{"compound": "Ta3Ru4Cu", "space_group": "Pmmm", "system": "+1.5% uniaxial strain along [001]", "method": "DFT-PBEsol", "remark": "without LO-TO splitting", "ω_max(Γ) [cm⁻¹]": 233}
{"compound": "tetragonal Ag₂CdGeS₄", "space_group": "I4̄2m, no. 121", "method": "DFT-r2SCAN", "remark": "without LO-TO splitting", "ω_max(Γ) [cm⁻¹]": 372}